{"formula": "tetragonal Cu₄ZnGe₂", "sg": "P4/mmm", "xc": "r2SCAN", "density [g/cm³]": 7.950, "mean distance to the nearest neighbour [Å]": 2.478, "lattice constant a [Å]": 4.025, "lattice constant c [Å]": 5.993, "mean distance from the Cu site to its 12 nearest neighbours [Å]": 2.717}